Be₂Ga₂O₅ (Ima2, No. 46) / r2SCAN / high-frequency dielectric constant 3.69 / lowest zone-center optical phonon frequency 110 1/cm / highest phonon frequency at Γ with the non-analytical term correction 1023 1/cm
Cs2Sn5Si3B16N16F24 (P1) / HSE06 / high-frequency dielectric constant 2.47 / lowest zone-center optical phonon frequency 5 1/cm / highest phonon frequency at Γ with the non-analytical term correction 1545 1/cm
Sb₂OSeS (C2/m, No. 12) / HSE06+D3 / high-frequency dielectric constant 9.71 / lowest zone-center optical phonon frequency 12 1/cm / highest phonon frequency at Γ with the non-analytical term correction 643 1/cm / in-plane birefringence Δn 0.545
strontium peroxide (Immm, No. 71) / r2SCAN / high-frequency dielectric constant 2.97 / lowest zone-center optical phonon frequency 24 1/cm / highest phonon frequency at Γ with the non-analytical term correction 884 1/cm
DyScS₃ (Pnma, No. 62) / r2SCANh / high-frequency dielectric constant 6.79 / lowest zone-center optical phonon frequency 27 1/cm / highest phonon frequency at Γ with the non-analytical term correction 409 1/cm
Zn₃ZrTi₂N₆ (Cmc2₁, No. 36) / r2SCANh / high-frequency dielectric constant 8.42 / lowest zone-center optical phonon frequency 58 1/cm / highest phonon frequency at Γ with the non-analytical term correction 764 1/cm
RbYHf2O6 (C2/m) / r2SCAN0 / high-frequency dielectric constant 3.13
Ga2Al3P3Se3 (Pmc21) / r2SCANh / high-frequency dielectric constant 6.74 / lowest zone-center optical phonon frequency 62 1/cm / highest phonon frequency at Γ with the non-analytical term correction 464 1/cm
orthorhombic cadmium diphosphide / r2SCANh / high-frequency dielectric constant 8.19 / lowest zone-center optical phonon frequency 59 1/cm / highest phonon frequency at Γ with the non-analytical term correction 475 1/cm; vs observed: CdP2 (tetragonal): electronic permittivity 7.7 (single crystal, along c, 300 K, infrared reflectivity oscillator fit)
ZnMoN₂ (P6₃mc, No. 186) / r2SCANh / high-frequency dielectric constant 12.18 / lowest zone-center optical phonon frequency 55 1/cm / highest phonon frequency at Γ with the non-analytical term correction 894 1/cm
Sr4Be2Al6O3(BO3)8 (R32) / r2SCAN / high-frequency dielectric constant 2.32 / lowest zone-center optical phonon frequency 24 1/cm / highest phonon frequency at Γ with the non-analytical term correction 1415 1/cm
AcAlN2 (P21/c) / HSE06 / high-frequency dielectric constant 5.74 / lowest zone-center optical phonon frequency 51 1/cm / highest phonon frequency at Γ with the non-analytical term correction 847 1/cm